Compound & System & Functional & Remark & Result \\
\hline
MgS/AlAs0.1875P0.625Sb0.1875 on Si0.125Ge0.875(110) & - & HSE06+SOC & - & band offset VBM(MgS) − VBM(AlAs$_{0.1875}$P$_{0.625}$Sb$_{0.1875}$) -2.450 eV; calculated bandgap of MgS 4.554 eV; calculated bandgap of AlAs$_{0.1875}$P$_{0.625}$Sb$_{0.1875}$ 1.670 eV \\
Nb$_4$AlC$_3$(0001)/zirconium nitride (100) interface & - & r2SCAN+rVV10 & - & work of separation 2.42 J m-2; shortest film–substrate distance 2.55 angstrom; work function of Nb$_4$AlC$_3$ minus that of ZrN 2.38 eV \\
film of tin(100) on silicon carbide (11−20) (4H structure) & - & r2SCAN+rVV10 & - & interface distance d$_{int}$ 2.27 angstrom \\
CdSr on amorphous ZrO2 & - & DFT (r2SCAN) & a learned potential made the glass & work function of the separated electrode 2.647 eV; work of separation W$_{sep}$ without relaxation 2.652 J m-2 \\
tellurium occupying the arsenic site at the boundary between the Al$_{0.25}$Ga$_{0.75}$As layer and the underlying GaAs(001) & 1.56×10¹⁴ per cm² & hybrid DFT (HSE06) & - & dopant energy at the interface relative to that in bulk GaAs 0.00 eV; dopant energy at the interface relative to that in bulk Al$_{0.25}$Ga$_{0.75}$As -0.01 eV; impurity transfer energy from bulk GaAs to bulk Al$_{0.25}$Ga$_{0.75}$As 0.01 eV \\
c-BN(100) on a hafnium oxide (010) (Pbca) substrate & - & r2SCAN+rVV10 with HSE06 band edges & - & band offset VBM(BN) − VBM(HfO$_2$) 3.14 eV; band offset CBM(BN) − CBM(HfO$_2$) 2.92 eV \\
Zr$_3$GeO$_8$(001)/bcc tungsten(100) interface & - & r2SCAN+rVV10 & this method missed its lab check & film ε$_∞$,zz (z along the surface normal) 4.56 \\
magnesium oxide (100)/iron(100) interface & - & r2SCAN+rVV10 & this method missed its lab check & film ε$_∞$,zz (z along the surface normal) 3.02 \\